DFT results

We ran r2SCAN+rVV10 on PtIn (space group Pm-3m, cubic) and found that its plasma frequency along a is 8.23 eV, its plasma frequency along b is 8.23 eV, its plasma frequency along c is 8.23 eV and its highest plasma frequency of any direction is 8.23 eV. We ran r2SCAN+rVV10 on the (010) surface of CsTmCoS3 (space group Cmcm) (remark: 4f levels left out) and found that its ionization energy is 2.49 eV. When Mg8HgV6O24 (space group I-4, tetragonal) (temperature: 300) is calculated with Boltzmann equation in PET-MAD, on a structure that the potential relaxed and DFT didn't, the share of the lattice thermal conductivity that is tunnelling between modes at 300 K by the Boltzmann equation in a learned potential is 24.01 %, the share of the heat-carrying phonons' scattering that is by four-phonon collisions at 300 K by the Boltzmann equation in a learned potential is 4.2 %, the free path beyond which half of the heat is carried at 300 K by the Boltzmann equation in a learned potential is 28.6 nm, the lattice thermal conductivity along a at 300 K by the Boltzmann equation in a learned potential is 3.46 W/(m K), the lattice thermal conductivity along b at 300 K by the Boltzmann equation in a learned potential is 3.46 W/(m K) and the lattice thermal conductivity along c at 300 K by the Boltzmann equation in a learned potential is 2.37 W/(m K). When a (12-31)-oriented V3B7 surface (space group P6/m, hexagonal) is calculated with DFT (r2SCAN), the surface energy is 2.64 J/m2. We ran hybrid DFT (HSE06) on CuNb3O8 (space group P-1, triclinic) (temperature: 300) and found that its lattice thermal conductivity in its best direction at 300 K by the Boltzmann equation in HSE06 is 9.18 W/(m K), its mean lattice thermal conductivity with one isotope of each element at 300 K by the Boltzmann equation in HSE06 is 6.64 W/(m K), its share of the heat-carrying phonons' scattering that is by four-phonon collisions at 300 K by the Boltzmann equation in HSE06 is 9.5 %, its free path beyond which half of the heat is carried at 300 K by the Boltzmann equation in HSE06 is 16.5 nm, its lattice thermal conductivity along a at 300 K by the Boltzmann equation in HSE06 is 7.63 W/(m K) and its lattice thermal conductivity along b at 300 K by the Boltzmann equation in HSE06 is 8.88 W/(m K). When CoNi4Zn2Si8 (space group I-4m2, tetragonal) is calculated with DFT (r2SCAN), the phonon-limited resistivity at 300 K along the best direction in r2SCAN is 10.52 μΩ cm, the ratio of the highest to the lowest resistivity by direction in r2SCAN is 1.50, the phonon-limited resistivity at 77 K by Ziman's formula in r2SCAN is 1.27 μΩ cm, the rise of the phonon-limited resistivity with temperature at 300 K in r2SCAN is 0.400 % per K, the Drude lifetime of the electrons at 300 K in r2SCAN is 12.4 fs and the plasma energy in r2SCAN is 5.79 eV. When Mg3GeTe (space group R3m, rhombohedral) is calculated with r2SCAN+rVV10, the volume is 26.6 Å³/atom. When Sr2PbTi4SnO12 (space group Pmm2, orthorhombic) is calculated with hybrid DFT (HSE06), the theoretical band gap is 2.93 eV. When a (0001)-oriented Mg2Rh3Sb surface (space group R-3m, rhombohedral) is calculated with DFT (PBEsol), the surface energy is 1.43 J/m2. We ran DFT (r2SCAN) on a (10-11)-oriented Ca2Mg2Cu3Zn12 surface (space group R-3m, rhombohedral) and found that its surface energy is 1.11 J/m2. We ran r2SCAN+rVV10 on CaZnBi2 (space group I4/mmm, tetragonal) and found that its density is 8.02 g/cm³, its energy above competing phases is 44 meV/atom, its cohesive energy is 2.71 eV/atom and its states at Fermi level is 0.17 per eV per atom. When KAgSnS3 (space group Pc, monoclinic) is calculated with DFT (r2SCAN), the volume is 27.6 Å³/atom. When a (10-11)-oriented MnB4 surface (space group P63/mmc, hexagonal) is calculated with DFT (r2SCAN), the surface energy is 2.56 J/m2. When ZnGa2SiN4 (space group I-42m) (temperature: 300, grain: 20, mass of: Si, mass: 72.6) is calculated with Boltzmann equation in r2SCAN, with Si's mass set to 72.6, the share of the lattice thermal conductivity that is tunnelling between modes at 300 K by the Boltzmann equation in r2SCAN, with one element's mass changed is 0.24 %, the share of the heat-carrying phonons' scattering that is by four-phonon collisions at 300 K by the Boltzmann equation in r2SCAN, with one element's mass changed is 3.1 %, the free path beyond which half of the heat is carried at 300 K by the Boltzmann equation in r2SCAN, with one element's mass changed is 359.7 nm, the lattice thermal conductivity along a at 300 K by the Boltzmann equation in r2SCAN, with one element's mass changed is 79.50 W/(m K), the lattice thermal conductivity along b at 300 K by the Boltzmann equation in r2SCAN, with one element's mass changed is 79.50 W/(m K) and the lattice thermal conductivity along c at 300 K by the Boltzmann equation in r2SCAN, with one element's mass changed is 87.46 W/(m K). When Y8P3S4 (space group C2/m) is calculated with DFT (r2SCAN), the formation energy is -2.00 eV/atom. When AlSbO4 (space group I41md, tetragonal) (temperature: 300) is calculated with Boltzmann equation in r2SCAN, the mean lattice thermal conductivity at 300 K by the Boltzmann equation in r2SCAN is 28.51 W/(m K), the lattice thermal conductivity in its worst direction at 300 K by the Boltzmann equation in r2SCAN is 27.21 W/(m K), the ratio of the best direction's lattice thermal conductivity to the worst's at 300 K by the Boltzmann equation in r2SCAN is 1.14, the mean width of the phonons, as a share of their frequency, at 300 K by the Boltzmann equation in r2SCAN is 0.74 % and the share of the lattice thermal conductivity that is tunnelling between modes at 300 K by the Boltzmann equation in r2SCAN is 1.83 %. We ran DFT (r2SCAN) on a (110)-oriented α-Mg2C3 surface and found that its surface energy is 0.98 J/m2. When IrSn2 (space group Fm-3m, cubic) is calculated with r2SCAN+rVV10, the density is 11.18 g/cm³, the energy above competing phases is -31 meV/atom, the cohesive energy is 5.16 eV/atom and the states at Fermi level is 0.39 per eV per atom. When RbScS2 (space group R-3m) is calculated with hybrid DFT (HSE06), the theoretical least direct gap is 3.67 eV, the theoretical band gap with spin-orbit coupling is 2.78 eV, the density is 3.32 g/cm³ and the energy above competing phases is -36 meV/atom. We ran r2SCAN+rVV10 on the (001) surface of Ag2Mg5Cd3I18 (space group P1) and found that its surface energy is 0.13 J/m2. When ZnGaSbTe (space group R3m) (temperature: 300) is calculated with Boltzmann equation in PET-MAD, on a structure that the potential relaxed and DFT didn't, the share of the lattice thermal conductivity that is tunnelling between modes at 300 K by the Boltzmann equation in a learned potential is 0.61 %, the share of the heat-carrying phonons' scattering that is by four-phonon collisions at 300 K by the Boltzmann equation in a learned potential is 13.7 %, the free path beyond which half of the heat is carried at 300 K by the Boltzmann equation in a learned potential is 203.0 nm, the lattice thermal conductivity along a at 300 K by the Boltzmann equation in a learned potential is 18.28 W/(m K), the lattice thermal conductivity along b at 300 K by the Boltzmann equation in a learned potential is 18.28 W/(m K) and the lattice thermal conductivity along c at 300 K by the Boltzmann equation in a learned potential is 18.59 W/(m K). When Nd3Sc2Ga3O12 (space group Ia-3d) is calculated with hybrid DFT (HSE06) (remark: 4f levels left out), the theoretical band gap is 5.05 eV. When YZr3In2 (space group P4/mmm, tetragonal) is calculated with DFT (r2SCAN), the formation energy is -0.32 eV/atom. When Zn2SnGeN4 (space group Pc, monoclinic) is calculated with r2SCANh, the formation energy is -0.22 eV/atom. We ran hybrid DFT (HSE06) on MgTaNbO4 (space group Pmma, orthorhombic) and found that its formation energy is -2.60 eV/atom. When a (10-14)-oriented AlSb(BO3)2 surface (space group R-3, rhombohedral) is calculated with r2SCAN+rVV10, the surface energy is 0.53 J/m2. We ran DFT (r2SCAN) on AlReO4 (space group Cmmm) and found that its shear modulus is 137 GPa and its Young's modulus is 347 GPa. When CaDy2Ta2WN6 (space group Cmcm, orthorhombic) is calculated with hybrid DFT (HSE06) (remark: 4f levels left out), the theoretical least direct gap is 0.90 eV. When Y2TeS2 (space group P-3m1, trigonal) is calculated with DFT (r2SCAN), the density is 4.61 g/cm³, the energy above competing phases is 23 meV/atom and the cohesive energy is 5.43 eV/atom. We ran rev-vdW-DF2 on CaBi (space group Fm-3m, cubic) and found that its volume is 33.9 Å³/atom. We ran DFT (r2SCAN) on Lu3SnSe2 (space group Immm, orthorhombic) and found that its net magnetic moment is 0.00 μB/atom. When Tc6IrSi (space group P-6m2) is calculated with DFT (r2SCAN), the shear modulus is 104 GPa and the Young's modulus is 281 GPa.